Y2GaAl2 [C2/m]
functional: DFT (r2SCAN)
magnetic moment per atom: 0.1 μB/atom

Sc2HfNi4Ge2Si2 [Immm]
functional: DFT (r2SCAN)
mean atomic volume: 14 Å³ per atom

Mg<sub>2</sub>PtZn [Pmmn]
functional: DFT (r2SCAN)
unscreened free-carrier plasma energy ħω_p: 7.22 eV
lowest unscreened intraband plasma energy over electric-field directions: 6.70 eV
lowest plasmon excitation energy: 12.25 eV
plasmonic figure of merit −ε′/ε″ at 633 nm: 1.2
α<sub>s</sub> (opaque sample): 23 %
visible light transmittance of a 10 nm film: 28 %

HgCd2 [I4/mmm]
functional: DFT (r2SCAN)
reflection dip wavelength λ<sub>dip</sub>: 600 nm
R at the reflectance dip: 75 %

Y<sub>3</sub>NbO<sub>7</sub> [C222<sub>1</sub>]
functional: DFT (r2SCAN)
splitting of the top two valence bands: 0.08 eV

SrSn2O3 [Pcca]
functional: r2SCAN+rVV10
mean atomic volume: 22 Å³ per atom

Ni<sub>12</sub>Ga<sub>3</sub>Ge [P4/mmm]
functional: DFT (r2SCAN)
intraband plasma frequency: 3.07 eV
rms electron group velocity at E<sub>F</sub>: 2.65 ×10⁵ m/s
interconnect figure of merit ρλ: 16.1 ×10⁻¹⁶ Ω m²
lowest plasma frequency ω<sub>p</sub>: 2.72 eV
largest intraband plasma frequency: 3.23 eV
resistivity scaling figure of merit ρλ for the best axis: 14.7 ×10⁻¹⁶ Ω m²

Mn11Si5 [Pm-3m]
functional: DFT (r2SCAN)
ε<sub>1</sub> at 633 nm: 9.4
imaginary relative permittivity (2nk) at 633 nm: 15

Ca<sub>4</sub>Ir<sub>8</sub>As<sub>7</sub> [P2<sub>1</sub>/m]
functional: DFT (r2SCAN)
Fermi-level DOS projected onto Ca 3d orbitals (per eV per Ca atom): 0.30
Fermi-level DOS projected onto Ir 5d orbitals (per eV per Ir atom): 0.48
Fermi-level DOS projected onto As 4s orbitals (per eV per As atom): 0.038
Fermi-level DOS projected onto As 4p orbitals (per eV per As atom): 0.28

Y2RhSn [P21/m]
functional: DFT (r2SCAN)
ratio of absorption cross-section to particle volume for a small sphere suspended in water at wavelengths of 400 to 700 nm: 18 μm²/μm³
ratio of absorption cross-section to particle volume for a small sphere suspended in water at wavelengths of 700 to 1350 nm: 5.7 μm²/μm³

CsCo<sub>2</sub>P<sub>6</sub>O<sub>18</sub> [C2/m]
functional: r2SCAN+U
per-atom electron population of the occupied Cs(5p) states: 6.0
E<sub>F</sub>-referenced center of mass of the occupied Cs 5p partial DOS: -7.01 eV
per-atom electron population of the occupied Co(3d) states: 6.9
E<sub>F</sub>-referenced center of mass of the occupied Co 3d partial DOS: -4.04 eV
per-atom electron population of the occupied P(3p) states: 1.0
E<sub>F</sub>-referenced center of mass of the occupied P 3p partial DOS: -6.61 eV

Yb<sub>2</sub>S<sub>3</sub> [Pnma]
functional: DFT (r2SCAN)
per-atom electron population of the occupied Yb(5d) states: 1.9
per-atom electron population of the occupied Yb(4f) states: 13.3
E<sub>F</sub>-referenced center of mass of the occupied Yb 4f partial DOS: -1.52 eV
per-atom electron population of the occupied S(3p) states: 4.6
E<sub>F</sub>-referenced center of mass of the occupied S 3p partial DOS: -2.25 eV

Fr<sub>2</sub>CuI<sub>5</sub> [Fmmm]
functional: r2SCAN+rVV10
minimum copper–iodine bond distance d<sub>min</sub>: 2.44 angstrom
I–I nearest-neighbor distance: 3.00 angstrom
minimum francium–iodine bond distance d<sub>min</sub>: 3.94 angstrom

BaBiTaO6 [P-31c]
functional: DFT (r2SCAN)
unsigned quadrupole coupling constant (QCC) of Bi: 50.7 MHz
highest NQR transition frequency for Bi: 8.45 MHz
EFG tensor eigenvalue V<sub>zz</sub> for Ta: 1.63 ×10²¹ V/m²
(V<sub>xx</sub> − V<sub>yy</sub>)/V<sub>zz</sub> at the Ta site: 0.00
unsigned quadrupole coupling constant (QCC) of Ta: 125 MHz
highest NQR transition frequency for Ta: 26.7 MHz

Sr<sub>4</sub>HgTl<sub>3</sub> [I4/mmm]
functional: DFT (r2SCAN)
density of states at the Fermi level with spin-orbit coupling: 0.67 per eV per atom

Fr2MnTe2 [Ibam]
functional: r2SCAN+rVV10
mean atomic volume: 44 Å³ per atom

Ti<sub>2</sub>MoSi [P4/mmm]
functional: DFT (r2SCAN)
unscreened free-carrier plasma energy ħω_p: 3.99 eV
lowest unscreened intraband plasma energy over electric-field directions: 3.64 eV
lowest plasmon excitation energy: 19.50 eV
α<sub>s</sub> (opaque sample): 42 %
visible light transmittance of a 10 nm film: 16 %
width of the hyperbolic region: 0.00 eV

ScPt<sub>12</sub>Sn<sub>3</sub> [P4/mmm]
functional: DFT (r2SCAN)
ε<sub>1</sub> at 633 nm: 18
imaginary relative permittivity (2nk) at 633 nm: 39

Nb<sub>4</sub>VSn<sub>2</sub> [R-3m]
functional: DFT (r2SCAN)
average interband dielectric loss factor ε″ over the 800–2500 nm band: 37

Sc<sub>6</sub>CuAs<sub>2</sub> [P-62m]
functional: DFT (r2SCAN)
ratio of absorption cross-section to particle volume for a small sphere suspended in water at wavelengths of 400 to 700 nm: 19 μm²/μm³
ratio of absorption cross-section to particle volume for a small sphere suspended in water at wavelengths of 700 to 1350 nm: 5.9 μm²/μm³

C<sub>20</sub>H<sub>22</sub>Br<sub>2</sub>I<sub>2</sub>N<sub>8</sub>O<sub>4</sub>S<sub>2</sub> [P-1]
functional: r2SCAN+rVV10 shifted to the HSE06 gap
principal refractive index at 589 nm (42° from b): 1.75
index of refraction at 24° to the a-axis for a wavelength of 589 nm: 1.88
refractive index (589 nm, 21° from c): 2.33

Na3Mn4F12 [Im-3]
functional: r2SCAN+U
ΔH<sub>f</sub>: -2.9 eV per atom

C<sub>15</sub>H<sub>11</sub>BF<sub>2</sub>N<sub>2</sub> [C2/c]
functional: r2SCAN+rVV10 shifted to the HSE06 gap
long-wavelength refractive index: 1.97
ion-clamped dielectric constant: 3.87
index of refraction at 589 nm: 2.46
long-wavelength Δn: 0.669
birefringence Δn at 589 nm: 1.681
E<sub>onset</sub> (direct absorption, α = 1/μm): 2.33 eV

Sr<sub>4</sub>Ge<sub>5</sub>Si<sub>2</sub> [P2/m]
functional: DFT (r2SCAN)
remark: metallic, and in good metals electrons carry most of the heat
bulk/shear modulus ratio: 1.44
longitudinal sound velocity v<sub>L</sub>: 4.51 km s⁻¹
shear wave velocity: 2.71 km s⁻¹
average elastic wave velocity v<sub>m</sub>: 3.00 km s⁻¹
Debye temperature (Θ<sub>D</sub>): 304 K
theoretical minimum κ<sub>L</sub>: 0.64 W/(m·K)